Calculated properties

r2SCAN+rVV10 with independent particles and HSE06's gap gives Sr4Sn2Se9 [Pbam] a difference in optical absorption threshold between polarizations of 0.35 eV, an independent-particle electronic dielectric constant of 6.95, a theoretical maximum solar cell efficiency for a film 500 nm thick of 23.8 % and an α(589 nm) of 5.57 per μm.